Simulation summary

Crystal, Symmetry, Method, Result
calcium arsenate fluoride (Ca5(AsO4)3F), "P-1, triclinic", r²SCAN, mean Bader charge on calcium atoms 1.66 e; mean Bader charge on arsenic atoms 2.79 e; mean Bader charge on oxygen atoms -1.32 e; mean Bader charge on fluorine atoms -0.85 e
SrCuGaF6, C2, r²SCAN, mean Bader charge on strontium atoms 1.76 e; mean Bader charge on copper atoms 0.82 e; mean Bader charge on gallium atoms 2.20 e; mean Bader charge on fluorine atoms -0.80 e
Ca2S5ZnZr, "Cmc21, orthorhombic", r²SCAN, mean Bader charge on calcium atoms 1.55 e; mean Bader charge on zinc atoms 0.93 e; mean Bader charge on zirconium atoms 2.21 e; mean Bader charge on sulfur atoms -1.25 e
Ag4P2Sr, "R-3m, rhombohedral", r²SCAN, mean Bader charge on strontium atoms 1.45 e; mean Bader charge on silver atoms 0.09 e; mean Bader charge on phosphorus atoms -0.91 e
Ag2Cl4Pb, "C2/m, monoclinic", r²SCAN+rVV10, mean Bader charge on silver atoms 0.58 e; mean Bader charge on lead atoms 1.34 e; mean Bader charge on chlorine atoms -0.63 e
Ag2AlCu, "P4mm, tetragonal", r²SCAN, mean Bader charge on silver atoms -0.30 e; mean Bader charge on copper atoms -0.79 e; mean Bader charge on aluminum atoms 1.39 e
Ag2Cs3F9Sc, "P-3m1, trigonal", r²SCAN, mean Bader charge on cesium atoms 0.92 e; mean Bader charge on silver atoms 1.02 e; mean Bader charge on scandium atoms 2.22 e; mean Bader charge on fluorine atoms -0.78 e
Au2PRbS4, "I222, orthorhombic", r²SCAN+rVV10, mean Bader charge on rubidium atoms 0.85 e; mean Bader charge on gold atoms 0.13 e; mean Bader charge on phosphorus atoms 1.34 e; mean Bader charge on sulfur atoms -0.61 e
CuGa2Pt4Y, "R-3m, rhombohedral", r²SCAN, mean Bader charge on yttrium atoms 1.87 e; mean Bader charge on platinum atoms -0.95 e; mean Bader charge on copper atoms 0.38 e; mean Bader charge on gallium atoms 0.77 e
Cs3LaNp2Te6, "C2/m, monoclinic", r²SCAN+rVV10, mean Bader charge on cesium atoms 0.76 e; mean Bader charge on lanthanum atoms 1.76 e; mean Bader charge on neptunium atoms 1.69 e; mean Bader charge on tellurium atoms -1.24 e
La2IrSn, Cmcm, r²SCAN, mean Bader charge on lanthanum atoms 1.36 e; mean Bader charge on iridium atoms -1.83 e; mean Bader charge on tin atoms -0.89 e
FrPt(SO4)2, P-1, r²SCAN, mean Bader charge on francium atoms 0.95 e; mean Bader charge on platinum atoms 1.32 e; mean Bader charge on sulfur atoms 4.00 e; mean Bader charge on oxygen atoms -1.28 e
Ag2LaSr2, "P4/mbm, tetragonal", r²SCAN, mean Bader charge on strontium atoms 1.23 e; mean Bader charge on lanthanum atoms 0.48 e; mean Bader charge on silver atoms -1.47 e
ordered TiCuGe0.5Si0.5As, "P-4m2, tetragonal", r²SCAN, mean Bader charge on titanium atoms 1.41 e; mean Bader charge on copper atoms 0.11 e; mean Bader charge on germanium atoms -0.65 e; mean Bader charge on silicon atoms -0.40 e; mean Bader charge on arsenic atoms -1.00 e
CrPd12Y3, "P4/mmm, tetragonal", r²SCAN, mean Bader charge on yttrium atoms 1.74 e; mean Bader charge on chromium atoms 1.00 e; mean Bader charge on palladium atoms -0.52 e
H6Mg2Na2Ni, "Pnma, orthorhombic", r²SCAN, mean Bader charge on sodium atoms 0.84 e; mean Bader charge on magnesium atoms 1.64 e; mean Bader charge on nickel atoms -0.57 e; mean Bader charge on hydrogen atoms -0.73 e
CrV16O41, Pmm2, r²SCAN+U+rVV10, mean Bader charge on chromium atoms 2.08 e; mean Bader charge on vanadium atoms 2.30 e; mean Bader charge on oxygen atoms -0.95 e
Mn2O6Sc, "P-31m, trigonal", r²SCAN+U, mean Bader charge on manganese atoms 2.04 e; mean Bader charge on scandium atoms 2.19 e; mean Bader charge on oxygen atoms -1.05 e
fredrikssonite (BMg2MnO5), -, r²SCAN+U, mean Bader charge on magnesium atoms 1.76 e; mean Bader charge on manganese atoms 1.82 e; mean Bader charge on boron atoms 2.41 e; mean Bader charge on oxygen atoms -1.55 e
Y4PdIn3, P4/mmm, r²SCAN, mean Bader charge on yttrium atoms 1.47 e; mean Bader charge on palladium atoms -1.79 e; mean Bader charge on indium atoms -1.37 e
Sr2Ca2SbAsO, I4mm, r²SCAN+rVV10, mean Bader charge on strontium atoms 1.42 e; mean Bader charge on calcium atoms 1.42 e; mean Bader charge on antimony atoms -2.06 e; mean Bader charge on arsenic atoms -2.08 e; mean Bader charge on oxygen atoms -1.54 e
LiS8Zr4, "F-43m, cubic", r²SCAN, mean Bader charge on lithium atoms 0.89 e; mean Bader charge on zirconium atoms 2.15 e; mean Bader charge on sulfur atoms -1.19 e
Mg2Rh12B7, P-6, r²SCAN, mean Bader charge on magnesium atoms 1.64 e; mean Bader charge on rhodium atoms -0.34 e; mean Bader charge on boron atoms 0.11 e
Mn8Nb3W, "P3m1, trigonal", r²SCAN, mean Bader charge on niobium atoms 0.71 e; mean Bader charge on tungsten atoms -0.38 e; mean Bader charge on manganese atoms -0.22 e